First-principles data

| Compound | Space group | Theory | Result |
|---|---|---|---|
| NaCmTiO4 | #129 | DFT-r2SCAN | main component Vzz of the EFG tensor at Na -0.40 ×10²¹ V/m²; Na quadrupolar asymmetry parameter ηQ 0.00; Na quadrupolar coupling constant CQ (absolute value) 1.00 MHz; highest Na NQR frequency 0.500 MHz; main component Vzz of the EFG tensor at Ti 2.34 ×10²¹ V/m²; Ti quadrupolar asymmetry parameter ηQ 0.00 |
| C2 La6 N1 O2 | #12 | DFT-r2SCAN | main component Vzz of the EFG tensor at C -0.30 ×10²¹ V/m²; C quadrupolar asymmetry parameter ηQ 0.72; main component Vzz of the EFG tensor at O -0.49 ×10²¹ V/m²; O quadrupolar asymmetry parameter ηQ 0.06; O quadrupolar coupling constant CQ (absolute value) 0.301 MHz; highest O NQR frequency 0.090 MHz |